According to r2SCAN, Zn2GeO3 (C2/c) has a mass per unit volume of 5.04 g cm⁻³, a decomposition energy (negative if stable) of 165 meV per atom and a cohesive energy (E_coh) of 3.96 eV atom⁻¹.
According to r2SCAN, Mg5B2 (Cmmm) has a net magnetic moment μ of 0.00 μB/atom.